Calculations on a (010) film of Sr2FeTaO6 (approximately 11 Å thick) with DFT-PBEsol (remark: not the ground state) yield a magnetic moment per atom of 0.50 μ_B/atom. Calculations on the tetragonal FeBi2 (101) surface [I4/mcm] (6.5 Å thick) with HSE12 yield a magnetic moment per atom of 1.09 μ_B/atom.